Calculated properties

Task: estimate the ωB97M-V//ωB97X-D3(BJ) result for the gas-phase dissociation HfCpH⁺ → HfH + Cp⁺ (remark: not checked against measurements).
Answer: dissociation energy at 0 K 6.62 eV

Task: estimate the r²SCAN+rVV10//rev-vdW-DF2 result for cyclo[CH(SiCl3)CHCHCHCH]/C54-TiSi2(111), Si-terminated (remark: the same calculation in rev-vdW-DF2 missed its lab check on binding energies).
Answer: harmonic free energy of adsorption at 10 Pa (200 °C) 0.69 eV, harmonic free energy of adsorption at 10 Pa (300 °C) 0.99 eV and harmonic free energy of adsorption at 10 Pa (400 °C) 1.29 eV

Task: estimate the transition-state theory on r²SCAN+rVV10 result for the reaction benzotriazole → C6H5N3* (with its ring open) on clean W(110) surface (1.13 nm² periodic slab, gas held at 10 Pa) (remark: this method missed its lab check on sticking probabilities).
Answer: Arrhenius activation energy of the reaction from the adsorbed state (250 °C) 0.10 eV, log10 of the prefactor of the reaction from the adsorbed state in s⁻¹ (250 °C) 13.3, log10 of the rate constant of the reaction from the adsorbed state in s⁻¹ (250 °C) 12.3, log10 of the reverse rate constant in s⁻¹ (250 °C) 2.0 and log10 of the reaction probability per collision (250 °C) 0.0

Task: estimate the DFT-r2SCAN result for o-HfO2 (Pca2₁, polar) (film orientation (111), biaxial strain -3%, switching mode uniform, path with polar and spacer layers exchanged) (remark: not checked against measurements).
Answer: switching barrier 39.6 meV per formula unit and spontaneous polarization (half the charge switched along c) 57.7 μC/cm²

Q: What does optB88-vdW//rev-vdW-DF2 give for the reaction TiNF3* → TiNF2* + F* on N/Ti-terminated TiN(100) (remark: this method puts whole depositions too far uphill)?
A: The reaction energy (each species adsorbed separately) is 0.62 eV.

Task: estimate the TASK result for an O vacancy near the interface of GeO2 on Ge(001) (2.5 Å into the amorphous GeO2 from interface 2, at a site bonded to 2 Ge) (remark: one site in one model; shallow levels aren't counted).
Answer: stable charge across the gap of Ge 0.00 e

Task: estimate the rev-vdW-DF2//r²SCAN+rVV10 result for the reaction Cr(acac)3* + 3 H* (on O) → Cr vacancy holding 3 H + Cr(acac)3(g) at a top Cr atom (originally bonded to 5 O) on Cr2O3(01-12) at zero adsorbate coverage (1.32 nm² surface cell) (remark: not checked against measurements; a state may be metastable; crowded by its periodic images).
Answer: desorption energy of the etch product 2.68 eV

Q: What does DFT-r2SCAN give for Fe on Al's site at the antiphase boundary on (112) in RuAl (space group Pm-3m) (with a shift of 1/2[11-1], after sliding sideways from the ideal structure) (remark: not checked against measurements)?
A: The segregation energy (on the site nearest the fault plane, negative if bound) is -0.205 eV.

Task: estimate the ωB97M-V/C-PCM//B3LYP-D4 result for Si–Cl bond cleavage by HF2⁻ in aqueous solution in the Si(OSiH3)2(OH)-Cl cluster model of SiO2 with residual Cl (reactants plus 3 explicit H2O, etchant conc. 1 M, direct non-adduct route) (remark: this method missed its lab check).
Answer: Gibbs energy barrier at 25 °C (largest rise from the reactants or any minimum reached first) 36.1 kJ/mol and log10 of the Eyring rate per bond in s⁻¹ (25 °C, 1 mol/L of etchant) 6.5

Q: What does r²SCAN+rVV10 give for wurtzite AlN containing 6.25 at.% boron relative to total cations (cell and ions relaxed to zero stress, single Al45B3N48 SQS cell)?
A: The mean Bader charge of Al is 2.50 e, the mean Bader charge of B is 2.19 e and the mean Bader charge of N is -2.48 e.

Q: What does PBE0-D3(BJ) give for gaseous [V(nPr)4]2 (remark: a ground state's spin is unsure)?
A: The dipole moment is 0.26 D, the HOMO energy is -6.06 eV, the theoretical HOMO-LUMO gap is 4.24 eV, the zero-point energy is 1934.8 kJ/mol, the standard entropy at 298 K is 1061 J/(mol K) and the harmonic wavenumber of the strongest infrared band is 3115 cm-1.

Q: What does vdW-DF2 give for SiF2(ads) on clean Ir(111) (molecularly adsorbed at 0.98 per nm²)?
A: The shortest bond from adsorbate Si to surface Ir is 2.39 Å.

Q: What does r²SCAN+rVV10 give for W 2-atom cluster on α-cristobalite SiO2(101) with 4.9 F per square nanometre (lowest-energy structure lying parallel to the surface) (remark: the flat form isn't level)?
A: The shortest W-W distance within the cluster is 2.11 Å, the shortest distance to a surface F atom is 2.13 Å, the net Bader charge on the cluster is 0.70 e, the net Hirshfeld spin moment on the cluster is 0.0 μB and the adhesion energy against the free cluster frozen in this shape (positive if bound) is 1.04 eV.

Q: What does r²SCAN+rVV10 on rev-vdW-DF2 geometries give for an ordered monolayer of the thiol C18H38S (R-SH → RS* + ½ H2, R = octadecyl) on bare Pt(111) (remark: this kind of calculation missed its lab check)?
A: The packing density with the lowest energy per molecule (out of 3.75, 4.28 and 5) is 3.75 molecules/nm².

Task: estimate the harmonic transition-state theory on r²SCAN+rVV10//rev-vdW-DF2 result for Al(CH3)_ads + H_ads → Al_ads + CH4_ads on the (111) surface of copper (remark: the same calculation in rev-vdW-DF2 missed its lab check on barriers).
Answer: log10 of the forward rate constant in s⁻¹ (200 °C, per site at unit coverages) -7.9, log10 of the forward rate constant in s⁻¹ (300 °C, per site at unit coverages) -4.2, log10 of the forward rate constant in s⁻¹ (400 °C, per site at unit coverages) -1.7 and log10 of the backward rate constant in s⁻¹ (300 °C, per site at unit coverages) 0.5

Task: estimate the r²SCAN-D4//ωB97X-D3(BJ) result for Cl-atom loss on electron ionization of gaseous SnCl2(NH2)2 (products: SnCl(NH2)2⁺ + Cl + 2 e⁻) (remark: not checked against measurements).
Answer: thermochemical threshold energy at 0 K 11.12 eV

Task: estimate the r²SCAN+rVV10 result for a shorted SrRuO3(001)/PbTiO3(001)/SrRuO3(001) MFM stack (tetragonal P4mm ferroelectric, SrO electrode termination) (17 cation planes thick, ending in TiO2, cubic perovskite SrRuO3 strained to fit the film, abrupt single-domain model, with Al in place of all the outermost cations at its top interface, polarized toward the top interface, reached by spontaneous reversal from the opposite polarity) (remark: not checked against measurements; sensitive to spin; carriers spilled into the film in r2SCAN+rVV10, so barriers and fields reflect a pinned band edge, not the interface).
Answer: electric displacement field in the film's middle 76.1 μC/cm²

Task: estimate the rev-vdW-DF2 result for the decomposition of adsorbed SiCl2 to adsorbed SiCl and adsorbed Cl on silicon-terminated CoSi2(111) with 16.1 preadsorbed silicon atoms per square nanometer (surface cell area 1.12 nm²) (remark: not checked against measurements).
Answer: reaction energy (each species adsorbed separately) -0.20 eV

Q: What does DFT-r2SCAN give for an O atom (bonded to 3 In and 1 Zn; 3.83 Å from the defect) at an O vacancy holding one H (charge -1; as H on metal; the missing O was bonded to 4 In; nearest metals In at 1.7 Å, In at 2.2 Å, In at 2.3 Å, In at 2.6 Å and In at 3.7 Å) in amorphous In-Ga-Zn oxide (In:Ga:Zn = 5:1:6) (remark: not checked against measurements; a learned potential made the glass; it may ionize in a larger cell; metals trap two of the electrons, and in HSE06 such forms are almost never as stable as charge +1; without the cell's charged background, about 0.2 eV higher per unit of positive charge; with the core hole its sign may differ)?
A: The initial-state O 1s binding-energy shift (relative to its element's mean in the defect-free film) is 0.50 eV and the initial-state O 1s binding-energy shift (relative to the same atom without the defect) is -0.10 eV.

Task: estimate the HSE06 (relaxed in HSE06) result for an interstitial O2 molecule in amorphous In-Ga-Zn oxide (In:Ga:Zn = 2:3:1) (void-adjacent site where it sits as triplet O2 in charge state 0, neither O bonded to a metal, E_F at the CBM, relative to O2 gas) (remark: a learned potential made the glass; not checked against measurements, and a related check on crystals missed; without dispersion; one site in one model; includes a lasting rearrangement of the glass).
Answer: formation energy (charge -1) 0.47 eV

Q: What does r²SCAN+rVV10 give for a 180° ferroelectric domain wall lying in the (10-10) plane of wurtzite MgTe (m-plane IDB*, +3% basal-plane biaxial strain) (remark: not checked against measurements)?
A: The wall energy is 53.8 mJ/m², the barrier for the whole wall to move one step is 123.2 mJ/m² and the change in polarization across the wall is 80.0 μC/cm².

Q: What does RPBE//rev-vdW-DF2 give for Rh(CH3C(CH2)CH3)Cl2* → RhCl2* + CH3C(CH2)CH3* on the Al/Rh-terminated RhAl(110) surface (remark: this method puts whole depositions too far uphill)?
A: The reaction energy (each species adsorbed separately) is -0.18 eV.

Task: estimate the optB88-vdW//r²SCAN+rVV10 result for the reaction O-[C6H11]* + MoCl5 → O-MoCl4* + [C6H11]Cl at a full inhibitor layer of 3-hexyne (bound by hexyne + H* → C6H11*; 2.7 per nm²), less one molecule per cell, on amorphous MoO3 surface bearing 4.1 OH groups per square nanometer, a model of the native oxide on Mo metal (1.46 nm² supercell) (remark: not checked against measurements; a structure isn't fully relaxed; one patch of a glass that a learned potential made).
Answer: reaction energy (from the separated reactants to the adsorbed products) -0.06 eV

Task: estimate the DFT-r2SCAN result for an O atom (bonded to 5 In; to 4 In without the defect; 2.83 Å from the defect) at an O vacancy (charge +2; the missing O was bonded to 4 In; nearest metals In at 2.1 Å, In at 2.2 Å, In at 2.3 Å, In at 2.7 Å and In at 3.5 Å) in amorphous In2O3 (remark: such values missed their lab check; a learned potential made the glass; the structure isn't a minimum in HSE06; includes a lasting rearrangement of the glass).
Answer: quadrupole coupling C_Q of ¹⁷O -1.52 MHz and field-gradient asymmetry η 0.89